DFT results

crystal	space group	system	functional	result
trigonal Cd2Na14O9	P-3	at 300 K	r2SCAN	lattice thermal conductivity 2.4 W/(m K); isotopically pure lattice thermal conductivity 2.4 W/(m K); lattice thermal conductivity in 100 nm grains 1.9 W/(m K); lattice thermal diffusivity 0.98 mm²/s; isochoric heat capacity 2.49 MJ/(m³ K); heat capacity weighted anharmonic linewidth percent of frequency 5.1
orthorhombic SiTe4Zr	Cmc21	at 300 K	r²SCAN+rVV10	lattice thermal conductivity 4.3 W/(m K); isotopically pure lattice thermal conductivity 4.4 W/(m K); lattice thermal conductivity in 100 nm grains 2.6 W/(m K); lattice thermal diffusivity 3.2 mm²/s; isochoric heat capacity 1.34 MJ/(m³ K); heat capacity weighted anharmonic linewidth percent of frequency 1.3
monoclinic Br6Na3Tl	P21/c	-	r²SCAN+rVV10	rms displacement along one axis at 0 K (Na) 0.085 Å; rms displacement along one axis at 0 K (Tl) 0.040 Å; rms displacement along one axis at 0 K (Br) 0.057 Å
hexagonal La2O2Se (lanthanum oxyselenide)	P63/mmc	-	r2SCAN	rms displacement along one axis at 298 K (La) 0.071 Å; rms displacement along one axis at 298 K (O) 0.087 Å; rms displacement along one axis at 298 K (Se) 0.083 Å
witherite (barium carbonate)	-	positive charge carriers (holes)	r²SCAN + spin-orbit coupling	highest power factor over relaxation time (300 K) 14 ×10¹⁰ W/(m K² s); highest power factor over relaxation time (600 K) 21 ×10¹⁰ W/(m K² s); highest power factor over relaxation time (900 K) 22 ×10¹⁰ W/(m K² s)
TiAs2O7	C2/c	holes	r²SCAN + spin-orbit coupling	Seebeck coefficient at 900 K (doping 1e+18 per cm³) 805 μV/K; Seebeck coefficient at 900 K (doping 1e+19 per cm³) 606 μV/K; Seebeck coefficient at 900 K (doping 1e+20 per cm³) 408 μV/K; Seebeck coefficient at 900 K (doping 1e+21 per cm³) 212 μV/K
D019 Fe3Ge	-	at 600 K	r2SCAN	cubic forces at classical thermal displacements percent of harmonic 25; four phonon percent of heat carrying phonons scattering 14; tunnelling percent of conductivity 19
monoclinic Co3LaO6	C2/m	at 300 K	r²SCAN+U	lattice thermal conductivity (a) 44 W/(m K); lattice thermal conductivity (b) 35 W/(m K); lattice thermal conductivity (c) 14 W/(m K)
cubic ordered Ge0.125Si0.875	P-43m	-	r2SCAN	mean longitudinal polar phonon 30 meV
BaNdGaO4	P212121	at 600 K	r2SCAN	frequency below which heat is carried (50%) 45 cm-1; frequency below which heat is carried (90%) 151 cm-1
monoclinic Cs3NpO4(OH)2·3H2O	C2/c	-	r2SCAN	hole Frohlich coupling 19.7; mean longitudinal polar phonon 32 meV
tetragonal BaNd2O5Zn	I4/mcm	at 600 K	r2SCAN	lattice thermal conductivity within one 100 nm grain (a) 1.6 W/(m K); lattice thermal conductivity within one 100 nm grain (b) 1.6 W/(m K); lattice thermal conductivity within one 100 nm grain (c) 1.7 W/(m K)